Simulation summary

We ran r²SCAN on a (010)-oriented CuAu2F8 surface (No. 14) (outermost layer F, subsurface Au) and found that its specific surface energy is 0.34 J/m^2. We ran r²SCAN on a (010)-oriented Ca2RhPtZn surface (No. 44) (outermost layer Ca, subsurface RhPtZn) and found that its direction-averaged surface stress (tensile positive) is 1.6 N/m.